Relaxed structures from a DFT study of interstitial W in HfO2 (P21/c)

They can include metastable forms and reference structures, such as a clean host or a free molecule. Learned potentials proposed many of the starting structures, and made any amorphous part.

A periodic cell (Hf48O96W, charge -1, net moment 1 μB), relaxed in HSE06:
145
Lattice="-4.2489 10.3633 -5.2169 4.2489 10.3633 5.2169 11.0918 -5.1816 -5.2374" pbc="T T T"
Hf 7.559 5.412 -8.869
O 6.05 6.568 -7.894
O 6.596 3.828 -7.707
O 6.669 9.057 -7.735
O 8.476 0.873 -7.052
O 3.352 5.95 -7.046
O 8.4 6.002 -6.979
O 8.45 11.243 -7.004
Hf 5.086 10.137 -6.759
Hf 5.069 4.947 -6.724
Hf 2.233 7.499 -6.369
Hf 7.296 2.37 -6.325
Hf 7.295 7.568 -6.319
O -1.062 8.386 -6.271
O 9.028 -1.716 -6.07
O 4.005 8.552 -6.103
O 9.039 8.636 -6.069
O 3.903 3.419 -6.02
O 9.006 3.454 -6.025
O 5.739 1.251 -5.368
O 10.836 1.297 -5.36
O 0.671 6.391 -5.354
O 10.862 6.455 -5.385
O 10.772 -3.918 -5.344
O 5.756 6.412 -5.321
O 5.723 11.606 -5.337
O 10.842 11.619 -5.349
O 1.409 8.991 -5.245
O 6.214 3.909 -5.106
O 6.234 9.107 -5.107
W -1.071 10.83 -4.638
O 2.991 6.833 -4.458
O 8.045 1.733 -4.436
O 8.049 6.929 -4.414
O 2.923 12.076 -4.445
O 8.017 12.094 -4.414
Hf -0.386 8.088 -4.284
Hf 9.766 -2.357 -4.155
Hf 4.643 7.979 -4.157
Hf 9.776 8.001 -4.167
O -2.484 12.453 -4.165
Hf 9.751 13.15 -4.161
Hf 4.65 2.794 -4.13
Hf 9.762 2.816 -4.15
Hf 4.627 13.146 -4.146
Hf -0.494 13.351 -4.133
Hf 6.895 0.204 -3.752
Hf 1.669 10.515 -3.778
Hf 11.96 0.256 -3.709
Hf 1.761 5.404 -3.702
Hf 6.875 5.403 -3.715
Hf 11.992 5.401 -3.717
Hf 6.858 10.573 -3.7
Hf 12.021 10.609 -3.739
Hf 6.884 15.739 -3.727
O 8.63 -0.83 -3.467
O 8.596 9.511 -3.452
O 8.606 14.679 -3.451
O 3.484 4.302 -3.408
O 8.597 4.33 -3.438
O 3.46 9.457 -3.43
O 3.48 14.668 -3.435
O -1.803 9.407 -3.348
O -0.003 11.627 -2.871
O 5.347 1.314 -2.776
O 10.426 6.521 -2.763
O 10.423 11.689 -2.753
O 5.292 16.83 -2.763
O 10.405 1.358 -2.732
O 0.223 6.528 -2.737
O 5.315 6.521 -2.728
O 5.283 11.684 -2.723
O 5.901 -1.431 -2.635
O 0.679 3.832 -2.481
O 5.793 3.844 -2.516
O 10.902 3.859 -2.518
O 0.656 9.035 -2.488
O 5.772 9.034 -2.498
O 10.909 9.028 -2.547
O 0.668 14.184 -2.493
O 5.785 14.174 -2.503
O 2.423 11.235 -1.856
O 7.619 0.84 -1.834
O 7.606 6.045 -1.81
O 12.727 6.043 -1.824
O 2.523 6.081 -1.817
O 7.6 11.214 -1.799
O 2.452 16.294 -1.782
Hf 4.365 -0.316 -1.617
Hf 9.343 10.145 -1.564
Hf 4.17 10.156 -1.564
O 2.569 0.791 -1.538
Hf -0.881 4.996 -1.547
Hf 4.238 4.992 -1.548
Hf 9.334 4.975 -1.547
Hf -0.931 10.136 -1.499
Hf 4.231 15.315 -1.532
Hf -0.902 15.364 -1.51
Hf 6.468 2.372 -1.114
Hf 11.529 2.385 -1.093
Hf 1.312 7.567 -1.113
Hf 6.435 7.57 -1.101
Hf 11.57 7.571 -1.125
Hf 6.424 12.72 -1.076
Hf 1.357 12.759 -1.077
Hf 1.364 17.905 -1.101
Hf 1.311 2.395 -1.004
O 8.173 8.62 -0.85
O 3.024 3.507 -0.804
O 8.182 3.451 -0.837
O 13.247 3.454 -0.835
O 3.033 8.661 -0.805
O 3.078 13.781 -0.801
O 4.905 1.339 -0.201
O 9.992 6.44 -0.154
O 4.859 6.48 -0.124
O 4.858 11.6 -0.104
O 10.48 9.115 0.033
O 10.457 3.923 0.097
O 0.203 3.996 0.089
O 5.381 3.999 0.076
O 0.22 9.131 0.111
O 5.359 9.123 0.112
O 0.258 14.303 0.104
O 5.363 14.261 0.122
O 0.19 19.454 0.107
O 7.18 6.913 0.801
O 12.271 6.933 0.794
O 2.034 6.961 0.811
O 2.075 12.096 0.815
O 2.077 17.306 0.779
O 7.155 12.083 0.863
Hf 8.93 7.965 1.032
Hf 3.779 7.991 1.076
Hf 3.82 13.155 1.11
Hf 6.024 5.409 1.514
Hf 6.013 10.53 1.531
O 7.76 9.51 1.731
O 2.644 4.505 1.8
O 2.629 9.516 1.802
O 2.64 14.69 1.777
O 4.457 6.536 2.495
O 4.509 11.683 2.536
O 4.94 9.036 2.723
Hf 3.357 10.135 3.707

A periodic cell (Hf48O96W), relaxed in HSE06:
145
Lattice="-4.2489 10.3633 -5.2169 4.2489 10.3633 5.2169 11.0918 -5.1816 -5.2374" pbc="T T T"
Hf 7.748 5.396 -8.937
O 6.181 6.513 -7.994
O 6.658 9.022 -7.767
O 6.65 3.857 -7.734
O 8.461 0.87 -7.012
O 8.48 6.044 -7.043
O 3.365 6.061 -7.045
O 8.489 11.239 -7.049
Hf 5.081 4.973 -6.77
Hf 5.093 10.148 -6.793
Hf 7.269 2.376 -6.313
Hf 2.183 7.573 -6.325
Hf 7.324 7.566 -6.349
O 9.036 -1.731 -6.069
O 8.973 3.453 -6.05
O 3.91 8.646 -6.058
O 9.029 8.644 -6.054
O 3.913 3.463 -6.039
O -1.221 8.671 -6.004
O 10.879 -3.905 -5.415
O 10.867 1.262 -5.355
O 5.747 6.44 -5.381
O 5.749 11.616 -5.387
O 5.701 1.242 -5.333
O 0.616 6.483 -5.332
O 10.789 6.451 -5.339
O 0.598 11.616 -5.326
O 10.849 11.634 -5.338
O 6.233 9.115 -5.194
O 6.191 3.917 -5.116
O 1.106 9.127 -5.095
O 2.957 6.888 -4.46
O 8.004 1.708 -4.43
O 8.02 6.925 -4.424
O -2.157 12.094 -4.396
O 2.925 12.054 -4.384
O 8.059 12.094 -4.444
Hf 9.768 -2.366 -4.172
Hf 4.694 7.957 -4.21
Hf 4.653 13.166 -4.153
Hf 4.61 2.787 -4.139
Hf 9.716 2.772 -4.146
Hf -0.461 7.993 -4.126
Hf 9.768 7.985 -4.146
Hf -0.419 13.167 -4.098
Hf 9.769 13.178 -4.142
Hf 6.929 10.567 -3.783
Hf 6.843 0.203 -3.701
Hf 12.025 0.231 -3.727
Hf 1.782 5.441 -3.699
Hf 6.88 5.374 -3.728
Hf 11.817 5.354 -3.668
Hf 1.761 10.54 -3.68
Hf 11.97 10.6 -3.701
Hf 6.873 15.765 -3.714
O 8.582 -0.868 -3.452
O 8.643 9.529 -3.465
O 3.452 4.295 -3.395
O 8.588 4.308 -3.444
O 3.482 9.44 -3.431
O -1.618 9.51 -3.403
O 3.485 14.66 -3.408
O 8.586 14.677 -3.427
O 10.43 1.312 -2.765
O 5.297 6.481 -2.764
O 5.37 11.682 -2.819
O 5.268 1.326 -2.723
O 0.218 6.527 -2.705
O 10.309 6.562 -2.682
O 5.907 8.943 -2.652
O 0.253 11.682 -2.684
O 10.41 11.712 -2.726
O 5.311 16.886 -2.727
O 5.749 -1.32 -2.495
O 0.673 3.791 -2.495
O 5.773 3.821 -2.501
O 10.821 3.812 -2.484
O 0.694 9.038 -2.469
O 10.927 9.047 -2.515
O 0.687 14.191 -2.478
O 5.789 14.206 -2.515
O 2.389 0.891 -1.871
O 7.603 0.865 -1.821
O 7.592 5.961 -1.825
O 12.656 5.997 -1.783
O 2.548 6.122 -1.825
O 7.612 11.203 -1.84
O 2.535 16.441 -1.813
Hf 4.429 10.121 -1.705
Hf 4.152 -0.198 -1.561
O 2.603 11.231 -1.647
Hf -0.903 4.988 -1.515
Hf 4.244 4.976 -1.531
Hf 9.315 4.955 -1.509
Hf -0.905 10.131 -1.497
Hf 9.337 10.136 -1.54
Hf -0.883 15.34 -1.523
Hf 4.244 15.35 -1.54
Hf 6.423 2.355 -1.085
Hf 11.549 2.373 -1.115
Hf 6.48 7.515 -1.15
Hf 11.542 7.553 -1.104
Hf 6.472 12.739 -1.121
Hf 1.328 17.914 -1.081
Hf 1.383 2.422 -1.037
Hf 1.336 7.576 -1.044
Hf 1.307 12.75 -1.04
O 8.234 8.567 -0.875
O 8.143 3.43 -0.805
O 3.06 3.49 -0.765
O 13.257 3.458 -0.793
O 3.031 13.862 -0.802
O 3.03 8.815 -0.7
O 4.856 11.691 -0.233
O 4.899 6.424 -0.126
O 9.994 6.416 -0.101
O 5.602 9.021 -0.053
O 0.253 3.946 0.107
O 5.371 3.912 0.123
O 10.462 3.913 0.107
O 0.127 9.058 0.127
O 10.474 9.1 0.11
O 0.237 14.313 0.108
O 5.381 14.367 0.085
O 0.224 19.486 0.117
W 3.109 10.64 0.469
O 2.127 6.886 0.768
O 7.218 6.853 0.765
O 12.305 6.909 0.786
O 7.136 12.076 0.768
O 2.053 17.305 0.821
O 1.938 12.325 0.991
Hf 3.896 8.013 1.061
Hf 8.886 7.984 1.066
Hf 3.787 13.319 1.068
Hf 5.903 10.506 1.428
Hf 6.029 5.395 1.522
O 2.636 4.306 1.813
O 7.687 9.463 1.793
O 2.66 14.82 1.791
O 2.413 9.321 1.9
O 4.154 11.535 2.218
O 4.481 6.497 2.515
O 4.917 9.013 2.737
Hf 3.308 10.13 3.717

A periodic cell (Hf48O96W, charge -1, net moment 1 μB), relaxed in HSE06:
145
Lattice="-4.2489 10.3633 -5.2169 4.2489 10.3633 5.2169 11.0918 -5.1816 -5.2374" pbc="T T T"
Hf 7.722 5.414 -8.915
O 6.162 6.517 -7.949
O 6.529 3.9 -7.721
O 6.653 9.025 -7.724
O 3.341 6.039 -7.055
O 8.544 6.152 -7.131
O 8.508 11.243 -7.026
O 8.37 0.651 -6.88
Hf 5.101 10.184 -6.778
Hf 5.034 4.976 -6.744
Hf 2.244 7.578 -6.373
Hf 7.324 7.553 -6.324
Hf 7.082 2.4 -6.248
O 3.964 8.612 -6.09
O 9.06 -1.825 -6.043
O 3.88 3.437 -6.04
O 8.71 3.811 -5.979
O -1.174 8.67 -6.049
O 9.029 8.669 -6.022
O 5.752 6.436 -5.353
O 0.676 6.456 -5.375
O 10.858 -3.967 -5.327
O 5.601 1.187 -5.285
O 10.881 6.463 -5.336
O 0.627 11.646 -5.349
O 5.73 11.631 -5.35
O 10.904 11.635 -5.307
O 10.948 1.079 -5.234
O 1.226 9.192 -5.242
O 6.104 3.923 -5.071
O 6.228 9.119 -5.123
O 8.062 6.881 -4.45
O -2.139 12.027 -4.458
O 7.966 1.735 -4.448
Hf 9.718 2.738 -4.423
O 2.928 6.931 -4.44
O 2.949 12.134 -4.441
O 8.039 12.077 -4.434
Hf -0.247 8.033 -4.299
Hf 4.67 7.989 -4.159
Hf 9.771 7.983 -4.156
Hf 9.757 -2.395 -4.136
Hf 4.586 2.798 -4.109
Hf -0.451 13.166 -4.138
Hf 4.661 13.18 -4.149
Hf 9.744 13.168 -4.134
Hf 6.857 0.193 -3.726
Hf 12.009 0.192 -3.673
Hf 1.756 5.409 -3.691
Hf 6.899 5.373 -3.705
Hf 11.98 5.387 -3.703
Hf 1.805 10.612 -3.73
Hf 6.865 10.58 -3.713
Hf 11.982 10.563 -3.657
Hf 6.846 15.749 -3.736
O 8.605 -0.846 -3.467
O 3.546 9.547 -3.479
O 3.445 4.331 -3.423
O 8.584 4.268 -3.42
O -1.602 9.469 -3.401
O 8.572 9.475 -3.426
O 3.473 14.686 -3.407
O 8.541 14.669 -3.444
O 5.295 16.881 -2.752
O 5.3 1.341 -2.727
O 10.42 1.339 -2.733
O 0.096 6.491 -2.728
O 5.297 6.51 -2.74
O 10.42 6.512 -2.742
O 0.227 11.722 -2.729
O 5.307 11.708 -2.74
O 10.338 11.676 -2.708
O 5.794 -1.342 -2.571
O 0.879 9.08 -2.643
O 0.685 3.826 -2.498
O 5.743 3.853 -2.485
O 10.953 3.871 -2.518
O 5.79 9.012 -2.507
O 10.888 9.005 -2.527
O 0.695 14.224 -2.476
O 5.778 14.213 -2.512
W -1.794 7.676 -2.271
O 2.516 0.87 -1.838
O 7.593 0.854 -1.824
O 7.616 6.045 -1.837
O 12.729 6.028 -1.807
O 2.452 6.069 -1.832
O 7.582 11.205 -1.802
O 2.533 11.271 -1.83
O 2.509 16.434 -1.778
Hf 4.245 -0.176 -1.586
Hf 9.346 4.926 -1.591
Hf -0.814 10.172 -1.568
Hf -0.881 4.895 -1.463
Hf 4.181 4.992 -1.525
Hf 4.204 10.126 -1.537
Hf 9.308 10.121 -1.542
Hf -0.867 15.339 -1.5
Hf 4.223 15.331 -1.536
Hf 1.328 2.352 -1.084
Hf 6.446 2.396 -1.104
Hf 11.542 2.384 -1.139
Hf 6.427 7.538 -1.108
Hf 11.546 7.536 -1.106
Hf 1.188 7.591 -1.109
Hf 1.348 12.747 -1.074
Hf 6.414 12.724 -1.103
Hf 1.334 17.944 -1.067
O 13.294 3.442 -0.819
O 3.035 3.468 -0.808
O 8.152 3.476 -0.812
O 8.147 8.609 -0.828
O 3.011 8.655 -0.823
O 3.052 13.842 -0.79
O 4.859 6.436 -0.12
O 9.977 6.419 -0.145
O 4.852 11.607 -0.122
O 0.262 3.834 0.138
O 5.344 3.94 0.121
O 10.468 3.913 0.079
O 0.268 9.147 0.091
O 5.346 9.094 0.098
O 10.475 9.08 0.067
O 0.25 14.308 0.131
O 5.348 14.302 0.105
O 0.27 19.446 0.144
O 2.071 6.903 0.801
O 7.169 6.894 0.793
O 12.27 6.904 0.805
O 2.085 12.087 0.813
O 7.121 12.101 0.809
O 2.179 17.263 0.903
Hf 8.894 7.971 1.047
Hf 3.747 7.978 1.054
Hf 3.792 13.169 1.093
Hf 5.998 5.401 1.532
Hf 5.985 10.559 1.509
O 2.643 4.293 1.828
O 2.634 9.506 1.804
O 7.731 9.502 1.762
O 2.614 14.669 1.829
O 4.449 6.526 2.512
O 4.438 11.684 2.505
O 4.938 9.019 2.739
Hf 3.353 10.133 3.7

A periodic cell (Hf48O96W, charge -2), relaxed in HSE06:
145
Lattice="-4.2489 10.3633 -5.2169 4.2489 10.3633 5.2169 11.0918 -5.1816 -5.2374" pbc="T T T"
Hf 7.728 5.388 -8.964
O 6.161 6.508 -7.966
O 6.659 9.012 -7.765
O 6.632 3.869 -7.735
O 8.501 11.246 -7.066
O 8.45 0.872 -7.021
O 8.47 6.045 -7.046
O 3.36 6.057 -7.038
Hf 5.072 4.966 -6.768
Hf 5.108 10.154 -6.795
Hf 7.252 2.375 -6.334
Hf 2.184 7.564 -6.313
Hf 7.318 7.557 -6.349
O 9.032 -1.741 -6.071
O 8.931 3.458 -6.061
O 3.919 8.64 -6.07
O 9.009 8.658 -6.051
O 3.896 3.453 -6.038
O -1.178 8.622 -6.023
O 5.736 6.436 -5.375
O 5.768 11.636 -5.388
O 10.86 -3.93 -5.343
O 5.685 1.243 -5.341
O 10.848 1.245 -5.347
O 0.627 6.45 -5.32
O 10.707 6.464 -5.325
O 0.637 11.607 -5.31
O 10.853 11.622 -5.346
O 6.23 9.129 -5.192
O 11.131 3.832 -5.116
O 6.174 3.916 -5.115
O 1.128 9.113 -5.087
O 2.958 6.898 -4.452
O 8.079 12.112 -4.465
O 7.98 1.702 -4.444
O 7.994 6.94 -4.415
O -2.143 12.075 -4.388
O 2.955 12.055 -4.406
Hf 9.776 -2.402 -4.178
Hf 4.69 7.962 -4.207
Hf 4.666 13.17 -4.153
Hf 9.794 13.232 -4.2
Hf 4.607 2.783 -4.133
Hf 9.682 2.757 -4.138
Hf -0.459 7.998 -4.126
Hf 9.752 7.996 -4.147
Hf -0.422 13.157 -4.103
Hf 6.929 10.595 -3.791
Hf 6.85 0.191 -3.701
Hf 12.019 0.223 -3.735
Hf 11.755 5.343 -3.711
Hf 1.757 5.426 -3.684
Hf 6.86 5.383 -3.723
Hf 1.781 10.554 -3.673
Hf 11.978 10.596 -3.708
Hf 6.864 15.771 -3.707
O 8.594 -0.864 -3.457
O 3.516 9.463 -3.451
O 8.634 9.552 -3.47
O 3.461 4.305 -3.411
O 8.56 4.311 -3.442
O -1.61 9.505 -3.406
O 3.489 14.655 -3.402
O 8.574 14.681 -3.423
O 10.438 1.311 -2.767
O 5.289 6.494 -2.759
O 5.376 11.697 -2.796
O 5.296 1.327 -2.722
O 0.202 6.568 -2.696
O 10.263 6.582 -2.676
O 0.246 11.67 -2.676
O 10.408 11.724 -2.746
O 5.301 16.886 -2.718
O 5.928 8.947 -2.649
O 5.782 -1.334 -2.505
O 5.769 3.826 -2.499
O 10.778 3.819 -2.475
O 0.696 3.944 -2.47
O 0.711 9.057 -2.471
O 10.915 9.055 -2.516
O 0.686 14.181 -2.478
O 5.786 14.208 -2.497
O 12.624 6.042 -1.86
O 2.519 0.871 -1.798
O 7.622 0.874 -1.826
O 7.573 5.973 -1.818
O 2.538 6.111 -1.839
O 7.6 11.213 -1.834
O 2.523 16.413 -1.799
Hf 4.447 10.113 -1.693
O 2.655 11.263 -1.739
Hf 4.18 -0.213 -1.548
Hf -0.903 4.987 -1.512
Hf 4.227 4.976 -1.529
Hf 9.3 4.968 -1.505
Hf -0.911 10.132 -1.502
Hf 9.326 10.151 -1.548
Hf -0.872 15.33 -1.528
Hf 4.221 15.322 -1.51
Hf 6.429 2.358 -1.083
Hf 11.613 2.414 -1.127
Hf 6.467 7.532 -1.133
Hf 1.329 7.583 -1.053
Hf 11.521 7.566 -1.11
Hf 6.445 12.741 -1.087
Hf 1.317 17.929 -1.073
Hf 1.358 2.403 -1.035
Hf 1.325 12.71 -1.017
O 8.233 8.573 -0.874
O 8.142 3.444 -0.8
O 3.084 3.481 -0.776
O 13.302 3.51 -0.83
O 3.101 8.676 -0.81
O 3.044 13.828 -0.779
O 4.91 6.415 -0.122
O 9.981 6.423 -0.099
O 4.803 11.657 -0.147
O 5.604 9.059 -0.027
O 0.247 3.929 0.113
O 5.385 3.908 0.13
O 10.464 3.928 0.115
O 10.469 9.107 0.103
O 0.227 14.307 0.107
O 5.372 14.316 0.112
O 0.328 19.428 0.148
W 2.933 10.518 0.351
O 2.134 6.83 0.725
O 7.215 6.859 0.779
O 12.284 6.912 0.78
O 7.137 12.076 0.78
O 2.081 17.273 0.818
Hf 3.878 8.007 1.031
O 1.936 12.313 0.963
Hf 8.879 7.993 1.077
Hf 3.799 13.229 1.14
Hf 6.026 5.389 1.534
Hf 5.872 10.544 1.499
O 2.631 4.289 1.814
O 2.278 9.17 1.836
O 7.702 9.479 1.788
O 2.646 14.774 1.806
O 4.477 6.494 2.512
O 4.569 11.889 2.624
O 4.96 8.996 2.717
Hf 3.297 10.259 3.367

A periodic cell (Hf48O96W, charge -3, net moment 1 μB), relaxed in HSE06:
145
Lattice="-4.2489 10.3633 -5.2169 4.2489 10.3633 5.2169 11.0918 -5.1816 -5.2374" pbc="T T T"
Hf 7.617 5.377 -8.892
O 6.052 6.574 -7.904
O 6.558 3.815 -7.697
O 6.666 9.059 -7.733
O 8.487 0.872 -7.05
O 3.35 5.992 -7.051
O 8.44 11.24 -6.987
O 8.353 5.98 -6.933
Hf 5.083 10.139 -6.754
Hf 5.073 4.971 -6.741
Hf 7.328 2.386 -6.314
Hf 2.204 7.538 -6.349
Hf 7.294 7.557 -6.326
O 9.02 -1.715 -6.057
O 3.994 8.565 -6.085
O 9.047 8.624 -6.071
O 9.012 3.45 -5.979
O 3.906 3.456 -6.03
O 10.791 -3.913 -5.358
O 5.744 1.257 -5.357
O 0.586 11.72 -5.352
O 10.837 1.275 -5.335
O 0.679 6.392 -5.344
O 5.75 6.417 -5.317
O 10.852 6.455 -5.339
O 5.721 11.611 -5.333
O 10.829 11.621 -5.341
O 1.398 9.026 -5.214
O 6.215 3.918 -5.095
O 6.232 9.114 -5.113
O 8.042 1.726 -4.414
O 2.99 6.838 -4.447
O 8.028 6.95 -4.389
O 2.929 12.07 -4.429
O 8.015 12.103 -4.413
Hf -0.394 8.09 -4.258
W -0.981 10.759 -4.266
Hf 9.774 -2.362 -4.152
Hf 9.765 2.837 -4.156
Hf 4.655 7.973 -4.154
Hf 9.782 7.98 -4.164
O -2.412 12.434 -4.195
Hf 9.748 13.163 -4.151
Hf 4.661 2.799 -4.135
Hf 4.623 13.148 -4.141
Hf -0.467 13.366 -4.099
Hf 6.871 0.212 -3.712
Hf 11.955 0.253 -3.697
Hf 1.761 5.403 -3.693
Hf 6.879 5.404 -3.707
Hf 11.97 5.395 -3.731
Hf 1.705 10.502 -3.694
Hf 6.871 10.571 -3.705
Hf 12.021 10.608 -3.735
Hf 6.869 15.76 -3.715
O 8.614 9.522 -3.458
O 8.581 14.686 -3.454
O 8.61 -0.845 -3.444
O 3.483 4.288 -3.4
O 8.59 4.335 -3.414
O 3.503 9.443 -3.405
O 3.484 14.678 -3.436
O -1.925 9.191 -3.252
O 10.433 11.685 -2.752
O 5.288 16.861 -2.75
O 5.337 1.337 -2.74
O 10.403 1.358 -2.722
O 0.221 6.489 -2.712
O 5.316 6.521 -2.72
O 10.408 6.516 -2.739
O 5.305 11.688 -2.727
O 0.216 11.826 -2.716
O 5.835 -1.369 -2.582
O 0.688 3.816 -2.474
O 5.797 3.85 -2.5
O 10.89 3.865 -2.502
O 5.817 9.028 -2.504
O 10.908 9.018 -2.531
O 5.779 14.197 -2.503
O 0.677 14.286 -2.476
O 0.792 8.964 -2.432
O 2.557 0.96 -1.905
O 7.615 0.846 -1.807
O 7.602 6.042 -1.793
O 12.713 6.045 -1.822
O 2.537 6.066 -1.811
O 2.506 11.224 -1.794
O 7.623 11.228 -1.821
O 2.463 16.315 -1.792
Hf -0.927 10.145 -1.654
Hf 9.355 10.152 -1.56
Hf 4.214 -0.259 -1.518
Hf -0.87 4.982 -1.535
Hf 4.243 4.983 -1.537
Hf 9.325 4.972 -1.527
Hf 4.207 10.136 -1.54
Hf 4.224 15.322 -1.521
Hf -0.903 15.371 -1.491
Hf 6.433 2.357 -1.078
Hf 11.524 2.39 -1.09
Hf 1.323 7.547 -1.075
Hf 6.443 7.573 -1.088
Hf 11.562 7.563 -1.111
Hf 1.33 12.739 -1.085
Hf 6.441 12.734 -1.097
Hf 1.358 17.919 -1.1
O 3.203 18.724 -1.08
Hf 1.347 2.359 -1.023
O 8.164 3.444 -0.827
O 3.04 3.515 -0.779
O 13.23 3.466 -0.833
O 3.068 8.632 -0.791
O 8.18 8.632 -0.844
O 3.07 13.795 -0.809
O 9.986 6.442 -0.135
O 4.87 6.464 -0.109
O 4.877 11.614 -0.115
O 10.445 3.926 0.105
O 0.209 3.985 0.104
O 5.399 3.988 0.093
O 0.265 9.097 0.14
O 5.369 9.111 0.098
O 10.477 9.12 0.064
O 0.257 14.303 0.113
O 5.363 14.265 0.124
O 0.172 19.426 0.086
O 2.085 17.253 0.743
O 2.059 6.939 0.846
O 7.185 6.925 0.808
O 12.274 6.931 0.794
O 2.069 12.088 0.811
O 7.198 12.083 0.759
Hf 3.79 8.007 1.088
Hf 8.913 8.006 1.073
Hf 3.8 13.156 1.1
Hf 6.023 5.422 1.528
Hf 6.019 10.595 1.512
O 7.733 9.514 1.738
O 2.637 4.496 1.822
O 2.619 9.512 1.804
O 2.633 14.675 1.796
O 4.455 6.564 2.512
O 4.43 11.685 2.505
O 4.943 9.059 2.718
Hf 3.353 10.146 3.698
